DFT results

Formula & Space group & Case & Method & Surface energy per unit area [J m-2] \\
\hline
Al2In3Sb5(100) surface & I-4m2 & 4.5 Å thick film & r2SCAN+D3(BJ) & 0.5 \\